{"compound": "Na2AuCoO4", "space_group": "Pm", "method": "SevenNet-0 (machine-learned potential)", "mean atomic volume [Å³ per atom]": 14.7}
{"compound": "PdTaNbS4Se2", "space_group": "Cm, no. 8", "method": "r2SCAN+D3(BJ)", "mean atomic volume [Å³ per atom]": 20.2}